orthorhombic Al1 Ga1 N1 P1 (Pmm2, #25), neutral V_P, 32-atom cell by PBEsol (remark: doubtful) → near-Fermi-level density of states (DOS, window half-width ≈ 0.4 eV) 0.150 states/eV per atom